Computed values

According to r²SCAN+U, tetragonal strontium molybdate(IV) (SrMoO3) (P4/mmm, no. 123) has a rigidity modulus of 89.8 GPa, a Young's modulus (Y) of 232 GPa, a lateral contraction ratio ν of 0.29, a crystal density of 5.96 g/cc, a bulk modulus (K) of 182 GPa and a universal anisotropy of 0.60. In the lab, SrMoO3 (cubic perovskite, Pm-3m) shows a shear modulus of 70 GPa. In the lab, SrMoO3 (perovskite, Pm-3m) shows a density of 6.12 g/cm³ (from unit-cell volume).
At the r²SCAN level, ε-diiron nitride shows a rigidity modulus of 88.7 GPa, a Young's modulus (Y) of 227 GPa, a lateral contraction ratio ν of 0.28, a crystal density of 6.90 g/cc, a bulk modulus (K) of 171 GPa and a universal anisotropy of 0.02. As measured, Fe2N (phase not stated) has a density of 7.08 g/cm³ (X-ray density). As measured, Fe2N (ζ, Pbcn) has a bulk modulus of 162 GPa.